AbA-BaB-AbA polytype of 3-layer MoS₂, sites lettered from the bottom, anions in capitals | rev-vdW-DF2 (remark: not checked against measurements) | out-of-plane distance between the interfacial atomic planes of layers 1 and 2 from the bottom 3.045 Å | out-of-plane distance between the interfacial atomic planes of layers 2 and 3 from the bottom 3.045 Å